Calculated properties

| compound | space group | case | functional | remark | result |
|---|---|---|---|---|---|
| α-cristobalite SiO$_{2}$(101) with a surface chlorine density of 4.9 nm⁻² | - | etch step (*O)SiCl3 + HCl(g) → *OH + SiCl4(g) (HCl breaking the last Si-O back bond; once the site has reacted with 2 HCl), periodic slab with a lateral area of 1.63 nm² | transition-state theory on HSE06-D3(BJ)//r²SCAN+rVV10 with a ωB97M-V cluster correction | r2SCAN+rVV10 missed its lab check on barriers | log10 of the elementary-step rate per free surface site in s⁻¹ from the gas at p = 1 Torr and T = 25 °C -20.9; log10 of the elementary-step rate per free surface site in s⁻¹ from the gas at p = 1 Torr and T = 250 °C -11.1; log10 of the elementary-step rate per free surface site in s⁻¹ from the gas at p = 1 Torr and T = 600 °C -5.8; log10 of the rate constant in s⁻¹ for reaction from the adsorbed state at 25 °C -15.4; log10 of the rate constant in s⁻¹ for reaction from the adsorbed state at 250 °C -4.3 |
| N-incorporated SiO$_{2}$ on the polar surfaces of 4H-SiC | - | O vacancy with added H (charge +1; 0.8 Å into the amorphous SiO2 from the interface at the Si face (0001) of 4H-SiC; nearest its centre are H at 0.1 Å, Si at 1.7 Å and Si at 1.7 Å) in a stack | PBEsol on HSE06 geometries | atoms' shifts narrowly missed their lab check; one small model of the interface; a lower structure may be missing | initial-state N 1s binding energy shift due to the defect, for a single atom 3.1 Å from the defect centre 0.60 eV; change in Si 2p binding energy on introducing the defect (initial-state model, 2-atom average at 3.3 Å from the defect centre) 0.62 eV; initial-state O 1s binding energy shift due to the defect, for a single atom 3.3 Å from the defect centre 0.45 eV; initial-state ΔBE(Si 2p) due to the defect (avg. of 2 atoms, lower ΔBE of 2 site types 3.5 Å from defect center) 0.48 eV; initial-state Si 2p core-electron binding energy shift (ΔCEBE) induced by the defect on one atom lying 3.5 Å from its centre, the higher in value of 2 classes at that radius 0.60 eV; change in Si 2p binding energy on introducing the defect (initial-state model, 2-atom average at 3.6 Å from the defect centre) 0.45 eV |
| metathesis reaction IrHF$_{5}$ + AlH$_{3}$ → IrH$_{2}$F$_{4}$ + AlH$_{2}$F in the gas phase | - | - | transition-state theory with Eckart tunneling on PW6B95-D3(BJ)//ωB97X-D3(BJ) | not checked against measurements; in ωB97M-V at 300 °C it's limited by collisions, so only an upper bound; needs a change of spin, so may be far slower; overstated, as the saddle lies below the reactants; a path in another spin may be far faster; strong spin-orbit coupling is left out | log₁₀ k$_{∞}$(100 °C) on the quartet PES (k$_{∞}$ in cm³ molecule⁻¹ s⁻¹) -9.4; log₁₀ k$_{∞}$(200 °C) on the quartet PES (k$_{∞}$ in cm³ molecule⁻¹ s⁻¹) -9.3; log₁₀ k$_{∞}$(300 °C) on the quartet PES (k$_{∞}$ in cm³ molecule⁻¹ s⁻¹) -9.3; log₁₀ k$_{∞}$(400 °C) on the quartet PES (k$_{∞}$ in cm³ molecule⁻¹ s⁻¹) -9.2 |
| beta-silicon nitride | P6$_{3}$/m | Sc$_\text{Si}$ center, charge 0, spin 1/2, about Cs symmetry, nucleus: Si with 4 N at 1.71 to 1.74 Å, 1.74 Å from the atom with the most spin, the lower in isotropic coupling's size of 2 such | r²SCAN on HSE06 geometries | the isotropic part lacks core polarization | ²⁹Si Fermi contact term 22.6 MHz; ²⁹Si anisotropic hyperfine parameter b (with A∥ = a + 2b) 0.32 MHz |
| β-gallium(III) oxide | - | (Ca$_\text{Ga}$–Sn$_\text{Ga}$) defect complex, charge +1, spin 1/2, on the Ga site with 6 O at a mean 2.00 Å and the Ga site with 6 O at a mean 2.00 Å, about C1 symmetry, nucleus: O with 3 Ga at 1.86 to 1.95 Å, 2.76 Å from the atom with the most spin | DD-PBE0 on HSE06 geometries | - | ¹⁷O isotropic hyperfine coupling constant -8.59 MHz; anisotropic part b of the ¹⁷O hyperfine interaction (A∥ = a$_{iso}$ + 2b) -7.25 MHz; ¹⁷O quadrupolar coupling constant C$_{Q}$ 6.69 MHz; spin density integrated over the atom's Voronoi cell 0.038 electrons |
| 4H-SiC | P63mc | As on Si's site next to interstitial N, in its lowest form at each charge | hybrid DFT (HSE06) | not checked against measurements | change in defect formation energy at -1.5% volumetric strain under hydrostatic deformation, charge state 0 261 meV; change in defect formation energy at +1.5% volumetric strain under hydrostatic deformation, charge state 0 -255 meV; formation enthalpy change of the defect in charge state 0 with -2% equibiaxial strain in the (001) plane 857 meV; formation enthalpy change of the defect in charge state 0 with +2% equibiaxial strain in the (001) plane -889 meV; strain-induced shift in formation energy for the lowest-energy defect orientation, uniaxial stress along [100], -1% strain, q = 0 43 meV; strain-induced shift in formation energy for the lowest-energy defect orientation, uniaxial stress along [100], +1% strain, q = 0 -248 meV |
| alpha-Al2O3 | R-3c | Si on Al's site next to interstitial O, charge -3, atom: Si with 4 O at 1.72 to 1.89 Å, part of the defect | HSE06 ΔSCF on r²SCAN geometries | such values missed their lab check; the frozen core may make Si's shifts 10 to 20% too large | ΔE$_{B}$(Si 2p) relative to Si_Al (q = +1) -4.45 eV |
| O diffusion into the stepped Rh(211) surface | - | weakest-bound of 4 O adatoms per supercell (5.6 atoms/nm²), from its preferred subsurface site in the top 2.15 Å to its preferred site 2.15 to 4.3 Å below the surface, others still adsorbed | rev-vdW-DF2 | not checked against measurements | overall energy barrier without zero-point correction 1.97 eV; ZPE correction to the activation energy -0.03 eV; frequency prefactor evaluated at 300 °C 8.6e+12 s⁻¹ |
| Ru$_{2}$Al$_{3}$ | I4/mmm | V dissolved, rich limits from the elemental reference phases or the onset of spontaneous vacancy formation, neglecting secondary compound phases | RPBE on r²SCAN geometries | the same calculation in r2SCAN missed its lab check; this route is in doubt | activation energy for Ru-vacancy-mediated diffusion at equilibrium under Ru-rich conditions, referenced to the most stable site 7.24 eV; equilibrium activation energy for diffusion by the Ru vacancy mechanism, relative to its most stable site (Al-rich limit) 3.47 eV |
| bare rutile TiO2(110) | - | etch step *Ti + *OH + HF(g) → *Ti-F + H2O(g) (HF turning OH into H2O; once the site has reacted with 1 HF), 1.15 nm² cell | r²SCAN+rVV10 | not checked against measurements; a better way to the gas may need less; no saddle was found; sensitive to the slab's thickness | overall activation energy with desorption included, taken as the largest climb from any state to a later one 1.76 eV |
| Nb-doped MgZnO$_{2}$ (Pmc2₁) with 3.12% of the Mg sites replaced by Nb (6.6×10²⁰ cm⁻³) | - | ordered alloy supercell, periodic charge-neutral doping, pristine r2SCAN lattice constants, SOC not included | TASK on r²SCAN geometries | the same calculation in HSE06 missed its lab check | E$_{F}$ − E$_{V}$ 4.384 eV; upward shift of the absorption onset energy 0.611 eV; electron optical effective mass 0.463 m0; unscreened free-carrier plasma energy 1.40 eV |
| elementary step Al(N(CH$_{3}$)$_{2}$)(Cp)* → Al(N(CH$_{3}$)$_{2}$)* + (Cp)* on the mixed Al/Ru termination of RuAl(110) | - | - | r²SCAN+rVV10//rev-vdW-DF2 | this method puts whole depositions too far uphill; an adsorbate's ring lies on the surface, and has nearly left its metal; the slab's lower magnetic state isn't used | ΔE$_{rxn}$ (species adsorbed separately) -0.26 eV |
| breakdown of Ti(C$_{6}$H$_{6}$)$_{2}$(NH$_{3}$) already adsorbed on N/Ti-terminated TiN(100) into Ti(C$_{6}$H$_{6}$)$_{2}$* and NH$_{3}$* | - | - | r²SCAN+rVV10//rev-vdW-DF2 | this method puts whole depositions too far uphill | ΔE$_{rxn}$ (species adsorbed separately) -0.92 eV |
| atomic H adsorbed on Al/Ni-terminated NiAl(110) precovered with 3.0 (EtCp) per nm² | - | simulation cell of 1.64 nm² in the surface plane | rev-vdW-DF2 | this method missed its lab check on clean surfaces; the clean surface's cell may differ in width | adsorption energy penalty vs. the clean surface (positive = weaker binding) -0.03 eV |
| gas-phase dissociative ionization e⁻ + CrCpF → CrF⁺ + Cp + 2 e⁻ | - | - | B2GP-PLYP-D3(BJ)//ωB97X-D3(BJ) | not checked against measurements | reaction threshold energy from thermochemistry at 0 K 11.21 eV |
| vacancy-compensated Mg-doped Pca2₁ Hf$_{0.5}$Zr$_{0.5}$O$_{2}$, Mg on 3.12% of cation sites and vacancies on 1.56% of O sites | - | biaxially strained (+3%) (001) film, single Zr$_{16}$Hf$_{15}$MgO$_{63}$ SQS, coherent polarization reversal, O-crossing path through Pbcm (cation planes traversed) | r²SCAN+rVV10 | - | volume per cation site at the transition state 33.76 Å^3; calculated band-gap energy (at the transition state) 3.5 eV |